Simulation summary

formula	symmetry	method	result
MnCo2	C2/m	r2SCAN	number of electrons in occupied 3d states per Mn atom 5.8; centre of gravity of the occupied Mn 3d states with respect to the Fermi energy -2.22 eV; number of electrons in occupied 3d states per Co atom 7.7; centre of gravity of the occupied Co 3d states with respect to the Fermi energy -2.86 eV
CeLa3K4S8	R-3m	r2SCAN+rVV10	number of electrons in occupied 4f states per Ce atom 1.2; occupied Ce 4f band centre relative to the VBM -0.26 eV; number of electrons in occupied 3p states per S atom 4.8; occupied S 3p band centre relative to the VBM -2.94 eV
Ce2ThS5	Pnma	r2SCAN	number of electrons in occupied 5d states per Ce atom 1.7; number of electrons in occupied 4f states per Ce atom 1.2; occupied Ce 4f band centre relative to the VBM -0.33 eV; number of electrons in occupied 6d states per Th atom 2.3; number of electrons in occupied 5f states per Th atom 0.6; occupied Th 5f band centre relative to the VBM -2.37 eV
RuCo2Mn	P4/mmm	r2SCAN	number of electrons in occupied 3d states per Mn atom 5.5; centre of gravity of the occupied Mn 3d states with respect to the Fermi energy -3.56 eV; number of electrons in occupied 3d states per Co atom 7.7; centre of gravity of the occupied Co 3d states with respect to the Fermi energy -2.99 eV; number of electrons in occupied 4d states per Ru atom 7.5; centre of gravity of the occupied Ru 4d states with respect to the Fermi energy -3.16 eV